First-principles data

Mn3PtO8 (R-3m) | r²SCAN+U+rVV10 | mean phonon frequency (Mn) 328 cm-1 | mean phonon frequency (Pt) 198 cm-1 | mean phonon frequency (O) 501 cm-1
MgSb₂S₄ (C2/m) | r²SCAN+rVV10 | mean phonon frequency (Mg) 232 cm-1 | mean phonon frequency (Sb) 111 cm-1 | mean phonon frequency (S) 226 cm-1
Cr₃Sn₂Se₈ (C2/m) | r²SCAN | mean phonon frequency 151 cm-1 | Debye temperature of the mean phonon frequency 291 K | widest phonon gap 0 cm-1 | zero point energy 28.2 meV/atom | isochoric specific heat at 298 K 0.300 J/(g K)
Cs3Al2F9 (P63/mmc) | r²SCAN | mean phonon frequency (Cs) 65 cm-1 | mean phonon frequency (Al) 451 cm-1 | mean phonon frequency (F) 300 cm-1